Calculated properties

Task: estimate the r2SCAN+rVV10 result for F$\bar{4}$3m SiGe(110) covered by R3c BiAlO$_{3}$(11$\bar{2}$0).
Answer: work of separation (WoS) 2.46 J m⁻², minimum distance across the interface d$_{min}$ 1.66 Å and interface dipole potential step ΔV -0.860 eV

Task: estimate the r2SCAN+rVV10 with HSE06 band edges result for Pm$\bar{3}$m YMg(100)/P4/nmm Ba$_{2}$OTe(001) (remark: this method failed a lab check: a barrier's change between two metals on one substrate).
Answer: n-SBH -0.152 eV and p-SBH 2.57 eV

Q: What does r2SCAN+rVV10 with HSE06 band edges give for Fm-3m LiH(100) on Fm-3m BaO(100)?
A: The E$_{v}$(LiH) - E$_{v}$(BaO) is 0.154 eV and the E$_{c}$(LiH) - E$_{c}$(BaO) is 0.890 eV.

Task: estimate the r2SCAN+rVV10 result for Fd$\bar{3}$m Si(100) covered by P4/nmm NdOCl(001), lattice match 4.
Answer: work of separation (WoS) 0.312 J m⁻², minimum distance across the interface d$_{min}$ 2.50 Å and interface dipole potential step ΔV -0.301 eV

Q: What does r²SCAN give for MoCu$_{2}$O$_{5}$ (C2/m, #12)?
A: The bulk modulus B$_{0}$ is 64 GPa.

Task: estimate the r2SCAN+rVV10 with HSE06 band edges result for Cmc2$_{1}$ Mg$_{2}$PN$_{3}$(100) covered by P4$_{2}$/mnm NiF$_{2}$(101).
Answer: E$_{v}$(NiF$_{2}$) - E$_{v}$(Mg$_{2}$PN$_{3}$) -1.67 eV and E$_{c}$(NiF$_{2}$) - E$_{c}$(Mg$_{2}$PN$_{3}$) -0.835 eV

Q: What does r²SCAN give for Sc on SiGe(001)?
A: The specific interface energy γ$_{i}$ is -2.59 J m⁻².

Q: What does r2SCAN+rVV10 give for P4$_{2}$/mnm SnO$_{2}$(101) covered by I4/mmm TiAl$_{3}$(101) (remark: this method failed a lab check: work of separation)?
A: The work of separation (WoS) is 3.99 J m⁻².

Task: estimate the r2SCAN+rVV10 result for Fd$\bar{3}$m Si(100) covered by P$\bar{3}$m1 MgI$_{2}$(01$\bar{1}$1), lattice match 3.
Answer: work of separation (WoS) 0.652 J m⁻², minimum distance across the interface d$_{min}$ 2.61 Å and interface dipole potential step ΔV -0.0468 eV

Task: estimate the r2SCAN+rVV10 result for a bilayer with BiTeBr on top of MoTe$_{2}$ (remark: unreliable, as it has next to no gap).
Answer: binding energy per unit area 12.8 meV Å⁻², interlayer distance d 3.64 Å and potential step due to the interface dipole 0.0926 eV

Task: estimate the r2SCAN+rVV10 result for Fm$\bar{3}$m Yb(111) covered by Fm$\bar{3}$m LaTe(100).
Answer: work of separation (WoS) 1.06 J m⁻² and minimum distance across the interface d$_{min}$ 3.27 Å

Task: estimate the r2SCAN+rVV10 with HSE06 band edges result for a bilayer with ZrNCl on top of WSi$_{2}$N$_{4}$.
Answer: E$_{c}$(ZrNCl) - E$_{c}$(WSi$_{2}$N$_{4}$) -1.62 eV

Task: estimate the r2SCAN+rVV10 with HSE06 band edges result for Fm-3m BaO(100) on Fm-3m LaN(100).
Answer: E$_{v}$(BaO) - E$_{v}$(LaN) -1.97 eV and E$_{c}$(BaO) - E$_{c}$(LaN) 0.615 eV

Task: estimate the r2SCAN+rVV10 with HSE06 band edges result for Pnma CaTiO$_{3}$(001) covered by Pm$\bar{3}$m KMgH$_{3}$(110).
Answer: E$_{v}$(KMgH$_{3}$) - E$_{v}$(CaTiO$_{3}$) 1.21 eV and E$_{c}$(KMgH$_{3}$) - E$_{c}$(CaTiO$_{3}$) 0.901 eV

Task: estimate the r2SCAN+rVV10 with HSE06 band edges result for Fm$\bar{3}$m ScS(100)/Pnma Sb$_{2}$S$_{3}$(100) (remark: this method failed a lab check: a barrier's change between two metals on one substrate).
Answer: n-SBH 0.134 eV and p-SBH 1.65 eV

Q: What does r2SCAN+rVV10 with HSE06 band edges give for P4$_{1}$2$_{1}$2 SiO$_{2}$(101) covered by Fm$\bar{3}$m Rb$_{2}$O(111)?
A: The E$_{v}$(Rb$_{2}$O) - E$_{v}$(SiO$_{2}$) is 2.95 eV and the E$_{c}$(Rb$_{2}$O) - E$_{c}$(SiO$_{2}$) is -1.86 eV.

Task: estimate the r²SCAN result for Zr3Al (Pm-3m).
Answer: ΔE$_{f}$ -0.3 eV/atom

Task: estimate the r2SCAN+rVV10 result for Pnma Co$_{2}$Si(001) covered by P$\bar{3}$m1 Ta$_{2}$C(01$\bar{1}$1).
Answer: work of separation (WoS) 3.91 J m⁻², minimum distance across the interface d$_{min}$ 1.87 Å and V$_{CPD}$ -0.220 eV

Task: estimate the r2SCAN+rVV10 with HSE06 band edges result for CH on BiOI (remark: unreliable, as it has next to no gap; this method failed a lab check: barrier for holes).
Answer: E$_{v}$(BiOI) - E$_{v}$(CH) -1.10 eV

Q: What does r2SCAN+rVV10 with HSE06 band edges give for Cmcm ZrSi$_{2}$(001)/P4$_{2}$/mnm TiO$_{2}$(100) (remark: this method failed a lab check: a barrier's change between two metals on one substrate)?
A: The n-SBH is 0.469 eV and the p-SBH is 2.91 eV.

Task: estimate the r2SCAN+rVV10 result for I$\bar{4}$2d CuAlS$_{2}$(101) covered by I4$_{1}$/amd TbAsO$_{4}$(100).
Answer: work of separation (WoS) 0.629 J m⁻², minimum distance across the interface d$_{min}$ 1.82 Å and interface dipole potential step ΔV -1.31 eV

Q: What does r2SCAN+rVV10 give for I4$_{1}$/a ZrGeO$_{4}$(001) covered by Pca2$_{1}$ HfO$_{2}$(100)?
A: The work of separation (WoS) is 3.17 J m⁻², the minimum distance across the interface d$_{min}$ is 2.14 Å and the interface dipole potential step ΔV is 0.447 eV.

Task: estimate the r2SCAN+rVV10 with HSE06 band edges result for P6$_{3}$mc ZnO(11$\bar{2}$0) covered by P$\bar{3}$m1 Cs$_{2}$PtC$_{2}$(10$\bar{1}$0).
Answer: E$_{v}$(Cs$_{2}$PtC$_{2}$) - E$_{v}$(ZnO) 2.85 eV and E$_{c}$(Cs$_{2}$PtC$_{2}$) - E$_{c}$(ZnO) 1.84 eV

Task: estimate the r2SCAN+rVV10 result for Rh(001) bonded to ZnTiO$_{3}$(0001) (remark: this method failed a lab check: a work of adhesion's change between two substrates).
Answer: interfacial cleavage energy 1.41 J m⁻², work of adhesion (capped at twice the metal surface energy) 1.41 J m⁻² and wetting angle θ 123 deg